DFT results

Within an estimate of Ce³⁺'s light (r2SCAN+U ΔSCF and a learned potential's force constants, scaled to measurement), thortveitite-type Ca2As2O7 (C2/m) (remark: in a strongly distorted host) is found to have an estimated Eem (Ce³⁺, 5d→4f) of 3.55 eV.